adsorbate-free Ta(110) surface, ordered monolayer of the thiol C10H5F17S (R-SH → RS* + ½ H2, R = 1H,1H,2H,2H-perfluorodecyl), 3.26 molecules per nm², 1 per cell by rev-vdW-DF2 (remark: this kind of calculation missed its lab check) -> monolayer thickness (from the uncoated surface's top atom to the molecules', not counting H) 13.8 Å
slab model of the monoclinic Hf0.5Zr0.5O2 (011) surface (P21/c, free-standing, 8 cation layers), Hf and Zr in alternate planes, bare by r2SCAN+rVV10 (remark: not checked against measurements; the k-mesh can miss a band edge) -> electron affinity (from the bulk band edge, mean of both faces) 2.04 eV
a-In-Ga-O (cation ratio In:Ga = 2:1), O atom (bonded to 2 In and 1 Ga; 2.86 Å from the defect) at interstitial H (charge +1; as a hydroxyl; nearest metals Ga at 2.5 Å, Ga at 2.6 Å, In at 2.7 Å, In at 2.8 Å and In at 2.9 Å) by r2SCAN (remark: such values missed their lab check; a learned potential made the glass) -> quadrupole coupling C_Q of ¹⁷O 5.30 MHz, field-gradient asymmetry η 0.59
amorphous InGaZnO4 with an OH coverage of 6.9 nm⁻², etch step *In + *OH + HI(g) → *In-I + H2O(g) (HI turning OH into H2O, with its I going to In), 1.16 nm² cell by r2SCAN+rVV10 (remark: not checked against measurements; one patch of a glass that a learned potential made; the surface is metastable, as it has a lower form) -> adsorption energy before reaction (negative if bound) -0.48 eV, reaction energy (from the separated reactants to the separated products) -1.20 eV, reaction energy (from the separated reactants to the separated products, at the best site found) -1.37 eV, reaction energy (from the separated reactants to the adsorbed products, before desorption) -1.75 eV
BN (F-43m), slip by 1/6[11-2] on (111), in the glide set, beside an intrinsic fault, as in twinning by r2SCAN -> slip vector length 1.474 Å
adsorbed Rh(C2H4) on Rh(211) by rev-vdW-DF2 (remark: this method missed its lab check) -> formation energy (against Rh(s), CH4(g) and H2(g)) 1.18 eV
RuAl(110) with 1.0 Br per nm² on its terrace, etch step *AlBr + *Br → AlBr2(g) (the Al is an adatom, and takes Br from the terrace), 1.00 nm² cell by transition-state theory on RPBE//r2SCAN+rVV10 (remark: not checked against measurements; a higher saddle may lie on the way; its electronic state is in doubt; r2SCAN+rVV10's magnetism here may be an artefact; the products lie above the transition state) -> log10 of the rate constant of crossing the barrier in s⁻¹ (25 °C) 4.2, log10 of the rate constant of crossing the barrier in s⁻¹ (250 °C) 7.6, log10 of the rate constant of crossing the barrier in s⁻¹ (600 °C) 9.4
gas-phase reaction ZrI4 + H2O → ZrI3(OH) + HI by ωB97M(2)//PBE0-D3(BJ) (remark: not checked against measurements; the barrier from the reactants' complex may be much higher) -> activation enthalpy at 298 K (one step, from separated reactants) 29.9 kJ/mol